{"compound": "2H-WS₂", "system": "Hᵢ defect, M_tot = 1 μ_B at q = 0, M_tot = 0 μ_B at q = -1", "method": "HISS", "remark": "such values missed their lab check", "photoluminescence linewidth at 0 K for recombination of a conduction-band electron with the defect in charge state 0 [eV]": 0.14, "emission FWHM at 0 K for hole capture in charge state -1 [eV]": 0.11}
{"compound": "amorphous Ga₂O₃", "system": "O atom (neighbours Ga at 1.81 Å (which has 4 O), Ga at 1.92 Å (5 O), Ga at 2.09 Å (4 O); 2.53 Å from the defect) at an O vacancy with one H 3.0 Å away (charge -1; as H on metal; the missing O was bonded to 3 Ga; the metals nearest to the vacant site are Ga at 1.0 Å, Ga at 1.8 Å, Ga at 2.5 Å, Ga at 3.0 Å and Ga at 3.2 Å)", "method": "HSE06 on r²SCAN geometries", "remark": "such values missed their lab check; a learned potential made the glass; metals trap two of the electrons; includes a lasting rearrangement of the glass", "¹⁷O quadrupolar coupling constant C_Q [MHz]": -4.36, "electric field gradient asymmetry parameter": 0.69}
{"compound": "wurtzite GaN", "system": "O_N-Fe_Ga pair, q = +1, S = 5/2, approximate Cs symmetry", "method": "HSE06", "sum of Fe atomic spin populations [electrons]": 4.15, "sum of Ga atomic spin populations [electrons]": 0.10, "sum of N atomic spin populations [electrons]": 0.65, "sum of O atomic spin populations [electrons]": 0.10}
{"compound": "extra Ni atom in organosilicate glass (SiCOH) with one methyl group to three Si", "system": "EF at midgap", "method": "PBEsol on r²SCAN geometries", "remark": "not checked against measurements; the glass is a bond-switching model; a higher charge may be more stable", "stable charge state q [e]": 0.00}
{"compound": "CH₃CH(CH₃)OH on Ir(111) in the presence of preadsorbed EtCp (1.9 ligands/nm²)", "system": "periodic surface cell of 1.61 square nanometres", "method": "RPBE//rev-vdW-DF2", "remark": "the same calculation in rev-vdW-DF2 missed its lab check on clean surfaces; the clean surface's cell may differ in width; it binds differently on the clean surface", "adsorption energy difference from the bare surface (positive if weaker) [eV]": 0.03}
{"compound": "WC", "space_group": "P6̄m2", "system": "WC-type phase, compressed in the [21̄1̄0] direction under uniaxial stress conditions", "method": "r2SCAN", "remark": "the structure may change to another form before the highest stress; past the first instability in r2SCAN", "lateral strain in the [0001] direction at 22% axial compression [%]": 8.3, "lateral strain in the [0001] direction at 23% axial compression [%]": 9.9, "lateral strain in the [0001] direction at 24% axial compression [%]": 11.5, "lateral strain in the [0001] direction at 26% axial compression [%]": 13.4, "lateral strain in the [0001] direction at 28% axial compression [%]": 14.6, "lateral strain in the [0001] direction at 30% axial compression [%]": 16.9}
{"compound": "an extra In atom in amorphous Ta75Si25", "system": "relaxed from the largest voids, mean over sites", "method": "RPBE on r²SCAN geometries", "remark": "the same calculation in r2SCAN missed its lab check; a learned potential made the glass; some hops don't start from their lowest state; single hops understate the barrier to diffusion", "lowest single-hop migration barrier [eV]": 1.12, "E_sol at the TS of the minimum-barrier hop (vs. bulk In) [eV]": 3.79}
{"compound": "MgZn₃Se₄", "space_group": "P4̄3m", "system": "Niᵢ defect, ordered alloy", "method": "G0W0 from r²SCAN + r²SCAN relaxation energies", "remark": "a lower state may be missing; less sure for a partly filled d or f shell; the host's gap may be too narrow; not converged with the cell's size; not checked against measurements", "(+1/0) charge transition level above the VBM [eV]": 2.00}